Simulation summary

## BiSb3Se4Te2, As substituting for Te (next to 1 Bi and 5 Sb) in a sheet, 1 in 4
PBEsol+D3(BJ) results
remark: doubtful
net μ_spin per cell: 0.322 Bohr magnetons
largest on-site spin moment: 0.033 Bohr magnetons